compound; symmetry; system; method; remark; result
rhombohedral CdCr2VO6; R3; R3 order with 12% unlike pairs; DFT-HSE06; -; maximum site-projected spin moment 2.894 μ_B
triclinic NaMnPO5; P-1; +1.5% shear strain between [001] and [010]; DFT-PBEsol; -; "maximum site-projected spin moment 2.368 μ_B; strain energy E_s 0.245 meV per atom; σ_shear 0.517 GPa"
monoclinic Sr2CoN2O8; C2/m; at 8 GPa; HLE16; -; maximum site-projected spin moment 2.521 μ_B
tetragonal Sc2TaMn3; P4/mmm; -; DFT-r2SCAN; doubtful; maximum site-projected spin moment 2.794 μ_B